PET-OMat-S (machine-learned potential) predicts that a neutral C interstitial (C(i)) in body-centered cubic Li (54 atoms per supercell, pure elements as reference) has an energy of formation of 1.48 eV.
PBE gives the (110) surface of TiCu2Al [P4mm] (6.2 Å film) a work function Φ of 4.35 eV.